DFT results

hexagonal Lu2 Mo1 N2 O2 in No. 187, P = 2.5 GPa
functional: r²SCAN
remark: doubtful
spin polarisation near the Fermi level: -39.35 %

rhombohedral lithium iron tin germanide (LiFe6SnGe3) in No. 160, under biaxial strain of -2.4% in the (0001) plane, other dimensions fixed
functional: PBEsol
spin polarisation near the Fermi level: -55.50 %
energy relative to the unstrained cell: 18.92 meV/atom
mean in-plane stress, positive in tension: -10.96 GPa